First-principles data

1. tetragonal MnGa₂ (P4/mmm, no. 123): DFT-r2SCAN net magnetic moment 0.00 μB per atom
2. α-zinc diphosphide (P4₃2₁2, no. 96): DFT-HSE06 net magnetic moment 0.00 μB per atom
3. rhombohedral BiInS₂ (R-3m, no. 166): DFT-r2SCAN net magnetic moment 0.00 μB per atom
4. Li2Pr2Ge3 (Cmcm): DFT-r2SCAN (remark: 4f moments left out) net magnetic moment 0.00 μB per atom